DFT results

Compound  Symmetry  Functional  Remark  Result
SrTi(AsO4)2  #147  r²SCAN  -  heat of formation -2.23 eV per atom
Tl2Zn2CrSe4  C2/m  r2SCAN+rVV10  -  magnetic moment per atom 0.00 μB/atom
CsBiTeO6  #149  r²SCAN  -  heat of formation -1.21 eV per atom
TaNb4Ni4P4  #87  r²SCAN  -  stiffness matrix element C11 371 GPa; stiffness matrix element C12 155 GPa; stiffness matrix element C13 160 GPa; stiffness matrix element C33 384 GPa; stiffness matrix element C44 137 GPa; stiffness matrix element C66 120 GPa
Ta3Ir5  #65  r²SCAN  -  incompressibility K 307 GPa
YSc4Ru5  #123  r²SCAN  -  perceptual lightness L* 70; a* value -7; b* value 3; chroma C* 7
FeNi5Pd2  #139  r²SCAN  metallic, and in good metals electrons carry most of the heat  bulk/shear modulus ratio 2.31; longitudinal speed of sound 5.71 km/s; v_t 2.99 km/s; average sound velocity 3.35 km/s; Debye temperature 437 K; minimum lattice thermal conductivity 1.3 W m⁻¹ K⁻¹
Ba2Pt4CuGa3  #115  r²SCAN  -  calculated band-gap energy (incl. SOC) 0.00 eV
MnScF7  #4  r2SCAN+U  -  E_hull 0.0 meV/atom; calculated density 3.59 g/cm^3
Rb2Hg2SnI4  #139  r2SCAN+rVV10  -  DOS at the Fermi level 0.051 per eV per atom
Rb2CoAuO4  #38  r2SCAN+U  -  E_hull 0.0 meV/atom; calculated density 4.93 g/cm^3; SOC-corrected formation energy -1.195 eV per atom
K3Mn2Cl7  #139  r2SCAN+U+rVV10  -  potassium 3p occupation number per atom 6.0; normalized first moment of the occupied K 3p projected density of states about the VBM -12.14 eV; manganese 3d occupation number per atom 5.2; normalized first moment of the occupied Mn 3d projected density of states about the VBM -2.52 eV; chlorine 3p occupation number per atom 5.7; normalized first moment of the occupied Cl 3p projected density of states about the VBM -1.97 eV